First-principles data

HSE06 gives Al4PAs3 (space group R3m) (at 4 GPa) a theoretical minimum vertical band gap of 2.954 eV.
HSE06 gives Zn4SeTe3 (space group I-42m) a theoretical minimum vertical band gap of 2.087 eV and an orientationally averaged effective hole mass (harmonic average) of 0.247 m₀.
HSE06 gives InAuNiPd (space group Pmmm, No. 47) a Debye temperature ΘD from the average sound velocity of 292.3 K.
r²SCAN gives CdPbNa2Cl6 (space group R3, No. 146) (+1.5% uniaxial strain along [1-100], other dimensions held) an average nearest-neighbour interatomic distance of 2.699 Å, a shortest Na–X distance (X in the first shell) of 2.750 Å and a d_max from Na to its first coordination shell of 2.898 Å.
PET-MAD-S 1.6+D3(BJ) (machine-learned potential) predicts that AlGaAsSb (space group Pmc21, No. 26) (+1% biaxial strain in the (100) plane, other dimensions held) has a total energy per atom referenced to zero strain of 2.374 meV/atom and a mean in-plane stress σ∥ (positive = tensile) of 1.448 GPa.
HSE06 gives AlGa5P4Sb2 (space group Pmm2, No. 25) a formation energy per atom of -0.40 eV per atom.
HSE06 predicts that Al3Ni2Mn (space group P4/mmm, No. 123) (remark: doubtful) has a lowest optical phonon frequency at Γ (imaginary shown as negative) of 136.0 cm⁻¹.
PBEsol gives Cu3O (space group P-31m) a mean density of states in a window of roughly ±0.2 eV centred on EF of 0.238 states/eV per atom.
PBEsol gives SnMgCa (space group P4/nmm, No. 129) an incompressibility of 42 GPa.
PET-OMAD-S (machine-learned potential) gives CdMgI2 (space group P63/mmc, No. 194) a formation energy per atom of -0.68 eV per atom.
rev-vdW-DF2 gives NaLiAg2HfS4 (space group P-42m) (+1% biaxial strain in the (001) plane) a total energy per atom referenced to zero strain of 1.063 meV/atom and a mean in-plane stress σ∥ (positive = tensile) of 0.676 GPa.
TASK gives Fe5Hf (space group Cmmm, No. 65) a magnetization M of 1.96 μ_B/atom.
PBEsol gives Ca4GeS5 (space group I4, No. 79) a total (electronic + ionic) dielectric constant of 23.1.
SevenNet-l3i5 (machine-learned potential) gives Mo2HfSiC4 (space group P3m1, No. 156) (remark: doubtful: it relaxed to a cell whose proportions differ from the given one's by over 8%; without LO-TO splitting) an ω_max(Γ) of 867 cm⁻¹.
r²SCAN gives RhMo (space group P-6m2, No. 187) (remark: without LO-TO splitting) an ω_max(Γ) of 200 cm⁻¹.
AM05 gives ZnNi5Se (space group P4/mmm, No. 123) a formation energy per atom of -0.15 eV per atom.